{"compound": "WS2 on PtSeS", "method": "HSE06 with r²SCAN's spin-orbit shift", "theoretical Eg(bottom layer) [eV]": 2.11, "theoretical Eg(top layer) [eV]": 2.04}
{"compound": "Sc3TaN4", "space_group": "P6_3/mmc, #194", "method": "r²SCAN", "crystallographic density Dx [g/cm³]": 7.02, "energy above the lowest-energy combination of other phases [meV/atom]": 6, "energy of cohesion [eV atom⁻¹]": 6.92, "Fermi-level density of states [per eV per atom]": 0.06}
{"compound": "PdS2(001) [Pbca] deposited on AlInP2(001) [P-4m2] [zincblende (100)]", "method": "r²SCAN+rVV10", "separation work [J m⁻²]": 0.585, "closest atomic contact across the interface [Å]": 2.85, "interface dipole potential [eV]": -0.0277}
{"compound": "SnS2 monolayer contacted by Au(100)", "method": "r²SCAN+rVV10 with HSE06 band edges", "remark": "this method failed a lab check: a barrier's change between two contacts, against spectra", "φBn [eV]": 0.164, "φBp [eV]": 2.30}
{"compound": "Im-3m Ta(110) on R-3c Ga2O3(01-12), fit 2", "method": "r²SCAN+rVV10", "remark": "this method failed a lab check: work of separation", "separation work [J m⁻²]": 3.34}
{"compound": "MoSTe on Bi2Se3", "method": "r²SCAN+rVV10", "remark": "unreliable, as it has next to no gap", "binding energy per unit area [meV/Å^2]": 16.1, "interfacial distance [Å]": 3.62, "interface dipole energy [eV]": -0.419}
{"compound": "GaAs(111)B [F-43m] deposited on CaIn2P2(0001) [P6_3/mmc], coincidence cell 2", "method": "r²SCAN+rVV10", "separation work [J m⁻²]": 1.65, "closest atomic contact across the interface [Å]": 2.57, "interface dipole potential [eV]": 0.999}
{"compound": "AlxGa1−xN (x = 0.8125)–InxAl1−xN (x = 0.25) heterointerface on Al0.5625Ga0.4375N(0001)", "method": "HSE06 + spin-orbit coupling", "theoretical Eg(first layer) [eV]": 4.96}
{"compound": "ZnSe(100) [F-43m]/Ba2OTe(001) [P4/nmm] interface", "method": "r²SCAN+rVV10 with HSE06 band edges", "valence-band offset (film minus the substrate) [eV]": 0.375, "conduction-band offset (film minus the substrate) [eV]": 0.301}
{"compound": "Pm-3m RuAl(100) on R-3m KPrTe2(10-14)", "method": "r²SCAN+rVV10 with HSE06 band edges", "remark": "this method failed a lab check: a barrier's change between two metals on one substrate; 4f levels left out", "φBn [eV]": 0.286, "φBp [eV]": 1.32}
{"compound": "PtSn(10-10) [P6_3/mmc] deposited on CaF2(111) [Fm-3m]", "method": "r²SCAN+rVV10", "closest atomic contact across the interface [Å]": 2.46, "interface dipole potential [eV]": 0.779}
{"compound": "HfO2(110) [Fm-3m] deposited on CaMgC2O6(10-11) [R-3]", "method": "r²SCAN+rVV10", "separation work [J m⁻²]": 1.34, "closest atomic contact across the interface [Å]": 2.17, "interface dipole potential [eV]": 0.453}
{"compound": "B6As(01-12) [R-3m]/BiVO4(11-1) [C2/c] interface", "method": "r²SCAN+rVV10 with HSE06 band edges", "valence-band offset (film minus the substrate) [eV]": 1.32, "conduction-band offset (film minus the substrate) [eV]": 1.58}
{"compound": "FePt(001) [P4/mmm] deposited on Bi2TeO6(010) [Cmce]", "method": "r²SCAN+rVV10", "closest atomic contact across the interface [Å]": 1.87, "interface dipole potential [eV]": -1.09}
{"compound": "Pm-3m Pd3Sn(100) on Pm-3m KMnF3(100)", "method": "r²SCAN+rVV10 with HSE06 band edges", "remark": "this method failed a lab check: a barrier's change between two metals on one substrate", "φBn [eV]": 3.60, "φBp [eV]": 1.48}
{"compound": "P63/mmc Mg(0001) on P4/mbm V3B2(100), fit 2", "method": "r²SCAN+rVV10", "separation work [J m⁻²]": 2.92, "closest atomic contact across the interface [Å]": 2.45, "Φ(film) − Φ(substrate) [eV]": -0.398}